Simulation summary

fluorinated monoclinic ZrO$_2$(-111) surface at a F coverage of 18.0 nm⁻², reaction Zr* + 4 F* + 4 Hacac(g) → Zr vacancy + Zr(acac)4(g) + 4 HF(g) at a top Zr atom (originally bonded to 6 F; already out on the surface, 6.4 Å from its lattice site), after surface restructuring, in a cell of 1.33 nm²
functional: rev-vdW-DF2//r2SCAN+rVV10
remark: r2SCAN+rVV10 missed its lab check on which materials etch; the surface has many rebuilt forms, and lower ones may exist; the surface is metastable, as it has a lower form
overall reaction energy, normalised to the number of atoms removed: 2.45 eV